Compound	Symmetry	System	Functional	Remark	Surface energy per unit area [J m⁻²]
SnMg4Sb(101) surface	P4/mmm	11.8 Å film	PET-OMat-S (machine-learned potential)	-	0.36
WBaN3(010) surface	C2/m	3.9 Å film	vdW-DF-cx	doubtful: it includes the strain energy of another functional's geometry	0.94
Au3Ge2(010) surface	P-1	5.3 Å film	r2SCAN meta-GGA	-	0.56
Ba2Si(010) surface	Pnma	13.2 Å film	SevenNet-0+D3(BJ) (machine-learned potential)	-	0.46
Co6Nb6Ta(10-11) surface	R-3m	12.6 Å film	HSE06 hybrid DFT	doubtful: it includes the strain energy of another functional's geometry	3.07
InZn2Mg3(110) surface	P4/mmm	9.2 Å film	PBEsol+D3	doubtful: it includes the strain energy of another functional's geometry	1.11
Ca4S3(10-11) surface	R-3m	6.8 Å film	DFT-LDA	doubtful: it includes the strain energy of another functional's geometry	1.11
In4ScY2La(10-10) surface	R-3m	7.6 Å film	PET-OMAD-S (machine-learned potential)	-	0.97